First-principles data

Task: estimate the r2SCAN+rVV10 result for multilayer MoS2 with 5 layers in AbA-BaB-AbA-BaB-AbA registry (stacking notation starts at the bottom, capitals mark anions).
Answer: fixed lattice constant (a = a_monolayer) 3.171 Å

Q: What does optB86b-vdW give for a 4-layer WSe2 slab with the stacking sequence AbA BcB CbC BaB (stacking notation starts at the bottom, capitals mark anions) (remark: not checked against measurements)?
A: The fixed lattice constant (a = a_monolayer) is 3.297 Å, the interlayer binding energy per interface is 25.00 meV/Å², the potential step ΔV (upper minus lower vacuum) is -101.1 mV and the out-of-plane polarization P_2D (positive upward) is -0.895 pC/m.